Simulation summary

## amorphous Zn2SiO4, reaction Zn-O + HF → Zn-F + H-O of one molecule with one Zn-O bond, at one 2.04 Å bond picked for a low transition state, with the attacked Zn bonded to 5 O, and the leaving O to 1 Si and 2 Zn at angles of 104° and 125° to the bond
r²SCAN+rVV10 results
remark: a learned potential made the glass; other bonds change too; the molecule falls apart with no barrier
ZPE-corrected minus uncorrected reaction energy (both measured from the free gas and the empty glass): 0.10 eV

## product complex of the gas-phase ligand exchange Sc(N(CH3)2)3 + AlCl3 → Sc(N(CH3)2)2Cl + Al(N(CH3)2)Cl2, multiplicity: singlet
ωB97M-V//ωB97X-D3(BJ) results
remark: not checked against measurements
H − H(separated reactants) at 298 K: -352.9 kJ mol⁻¹

## glassy InGaZnO4, Ga atom (bonded to 4 O; 3.29 Å from the defect) at an O vacancy with one H 4.2 Å away (charge -1; as H on metal; the missing O was bonded to 2 In, 1 Ga and 1 Zn; the metals nearest to the vacant site are In at 1.6 Å, In at 2.0 Å, Zn at 2.2 Å, Ga at 3.3 Å and Ga at 3.4 Å)
HSE06 on r²SCAN geometries results
remark: such values missed their lab check; a learned potential made the glass; metals trap two of the electrons, and in HSE06 such forms are almost never as stable as charge +1
C_Q (e²qQ/h) of ⁷¹Ga: -12.1 MHz

## a-Ga2O3:O_i, at the position where it settles into a peroxide moiety at charge 0, one O bridging Ga atoms at 1.95 and 1.97 Å, the other bridging Ga atoms at 1.91 and 2.03 Å
r²SCAN results
remark: a learned potential made the glass; not checked against measurements, and a related check on crystals missed; a single hole may be bound too weakly; one site in one model; includes a lasting rearrangement of the glass
U_eff: -0.20 eV

## W substituting for Ga near the a-Al2O3/a-InGa3Zn2O8 interface, site in the amorphous InGa3Zn2O8 film, 0.6 Å off interface 1, CN = 4 (O)
HSE06 results
remark: one site in one model; one charge is only metastable; the glass itself may hold the carrier; includes a wider rearrangement of the stack; a lower state of another sort isn't counted; not converged with the cell's size; includes rebonding
Franck–Condon (vertical) transition level from charge +2 to +3, above Ev of a-InGa3Zn2O8: 1.72 eV
relaxation energy after the vertical transition from charge +2 to +3: 1.79 eV
total mass-weighted displacement, +3/+2: 7.3 amu^½ Å

## adsorbate-free Si(111) (2×2) surface with adatoms and rest atoms, surface Si atom (bonded to 4 Si, and to O of the adsorbate; level with the adsorbate-free surface's top heavy atom) beside intact adsorbed MeOH, at a coverage of 0.65/nm²
PBEsol ΔSCF on r²SCAN+rVV10 geometries results
remark: the real surface's full reconstruction is left out
BE(Si 2p3/2) relative to E_vac of the surface prior to adsorption (single-line experimental calibration): 105.25 eV
Si 2p3/2 binding energy shift relative to the substrate peak: 1.03 eV

## indium gallium oxide (amorphous, 3 In per 1 Ga), In atom (bonded to 6 O; 3.04 Å from the defect) at interstitial H (charge +1; as a hydroxyl; nearest metals Ga at 2.5 Å, In at 2.6 Å, In at 2.9 Å, In at 3.0 Å and In at 3.1 Å)
HSE06 on r²SCAN geometries results
remark: such values missed their lab check, which had only other elements; a learned potential made the glass
¹¹⁵In NMR quadrupolar coupling parameter C_Q: -324 MHz

## bare GaAs(110) surface, reaction Te (adatom) + As (top layer) → Te (top layer) + As (adatom) (incorporation of an adatom), surface supercell of 1.35 nm²
rev-vdW-DF2//r²SCAN+rVV10 results
remark: not checked against measurements
incorporation energy E_inc, negative for favourable incorporation: 0.07 eV